At the HSE level, a Zr dopant on a Si site (Zr_Si) in alpha-quartz SiO2 (charge -1, spin 1/2, about C2 symmetry, nucleus: O with 2 Si at 1.60 to 1.63 Å, 3.56 Å from the atom with the most spin, mean of 2 alike) (remark: a lower, rearranged state exists) shows an isotropic part of the ¹⁷O hyperfine tensor of -16.6 MHz, a ¹⁷O dipolar hyperfine coupling T (A∥ = a_iso + 2T) of -0.81 MHz, a nuclear quadrupole coupling constant of ¹⁷O of -5.48 MHz, a quadrupole asymmetry parameter of 0.18, a net unpaired spin inside the atomic Voronoi polyhedron of 0.026 electrons and a s-orbital spin population in the atom's PAW sphere of 0.002 electrons.

At the HSE level, an O antisite on the N site (O_N) in Si2N2O (space group Cmc21, No. 36) (charge 0, spin 1/2, about C1 symmetry, nucleus: O with 2 Si at 1.62 Å, 3.48 Å from the atom with the most spin) (remark: this charge is never the stable one) shows an isotropic part of the ¹⁷O hyperfine tensor of -7.25 MHz, a ¹⁷O dipolar hyperfine coupling T (A∥ = a_iso + 2T) of -1.45 MHz, a nuclear quadrupole coupling constant of ¹⁷O of -5.46 MHz, a quadrupole asymmetry parameter of 0.05, a net unpaired spin inside the atomic Voronoi polyhedron of 0.036 electrons and a s-orbital spin population in the atom's PAW sphere of 0.001 electrons.

According to r2SCAN on HSE06 geometries, the N interstitial (N_i) in α-Al2O3 (charge +2, spin 1/2, about C1 symmetry, nucleus: O with 4 Al at 1.87 to 1.93 Å, 2.28 Å from the atom with the most spin) (remark: a lower, rearranged state exists; in a test radical the isotropic part was over 25% off the all-electron value) has an isotropic part of the ¹⁷O hyperfine tensor of -11.9 MHz and a ¹⁷O dipolar hyperfine coupling T (A∥ = a_iso + 2T) of -7.14 MHz.

According to HSE, a Si–vacancy defect pair (Si_Zn–V_Zn) in wurtzite ZnO (space group P63mc, No. 186) (charge +2, spin 1, about Cs symmetry, nucleus: O with 3 Zn at 2.00 to 2.01 Å, with the most spin, mean of 2 alike) has an isotropic part of the ¹⁷O hyperfine tensor of -26.9 MHz, a ¹⁷O dipolar hyperfine coupling T (A∥ = a_iso + 2T) of -62.9 MHz, a nuclear quadrupole coupling constant of ¹⁷O of -13.4 MHz, a quadrupole asymmetry parameter of 0.01, a net unpaired spin inside the atomic Voronoi polyhedron of 0.862 electrons and a s-orbital spin population in the atom's PAW sphere of 0.013 electrons.